DFT results

Calculations on a Zn atom (bonded to 4 O; to 5 O without the defect; 3.66 Å from the defect) at an O vacancy (charge 0; the missing O was bonded to 1 In, 1 Ga and 1 Zn; nearest metals Ga at 1.5 Å, In at 1.9 Å, Zn at 3.0 Å, Zn at 3.4 Å and Zn at 3.7 Å) in reduced-density amorphous InGaZnO4 (ρ = 5.24 g cm⁻³) with r2SCAN (remark: not checked against measurements; a learned potential made the glass; with the core hole its sign may differ) yield an initial-state contribution to the Zn 1s binding energy shift from the average over Zn atoms in the defect-free film of -0.17 eV and a Zn 1s binding energy shift in the initial-state approximation, relative to the same atom without the defect of -0.14 eV.